Calculated properties

At the HSE06 level, Fe on Hf's site in HfZrO4 (Pc) (polar orthorhombic phase, Hf and Zr in alternate (001) planes, charge +1, spin 5/2, about C1 symmetry, nucleus: Zr with 7 O at 2.03 to 2.25 Å, 3.31 Å from the atom with the most spin) (remark: not checked against measurements; a lower, rearranged state exists) shows a C_Q(⁹¹Zr) of 20.2 MHz and a η of 0.58.
According to r2SCAN on HSE06 geometries, a substitutional Rh impurity at the Zr site in monoclinic zirconium(IV) oxide (charge 0, spin 1/2, about C1 symmetry, nucleus: Zr with 7 O at 2.06 to 2.28 Å, 3.41 Å from the atom with the most spin) (remark: not checked against measurements) has a C_Q(⁹¹Zr) of -22.5 MHz.